F [R-3m], at 1.5 GPa by HSE06+D3 => softest optical mode frequency at q = 0 (negative if unstable) 33.54 cm^-1
WVP2 [Imm2] by PET-MAD-S 1.6 (machine-learned potential) (remark: without LO-TO splitting) => highest-frequency Γ mode without LO–TO splitting 427 cm^-1
SbAlO2S [P4mm] by LDA (remark: without LO-TO splitting) => highest-frequency Γ mode without LO–TO splitting 612 cm^-1
SnMg4S4Te [R3m] by r2SCAN => heat of formation -1.26 eV atom⁻¹